When Na2CuAsS4 (space group I-4) is calculated with HSE, the calculated smallest valence-to-conduction band separation at the same k-point is 2.39 eV and the calculated band gap with SOC is 2.39 eV.
When C$_{8}$H$_{10}$N$_{6}$O$_{5}$ (space group P2$_{1}$) is calculated with HSE, the calculated smallest valence-to-conduction band separation at the same k-point is 3.43 eV and the calculated band gap with SOC is 3.43 eV.
When K$_{2}$Cu(C$_{2}$O$_{4}$)$_{2}$·4H$_{2}$O (space group P2$_{1}$/c) is calculated with r2SCAN+rVV10, the calculated smallest valence-to-conduction band separation at the same k-point is 2.42 eV.
When Ca$_{2}$MnNb$_{2}$O$_{8}$ (space group C2/c) is calculated with HSE, the calculated smallest valence-to-conduction band separation at the same k-point is 3.86 eV.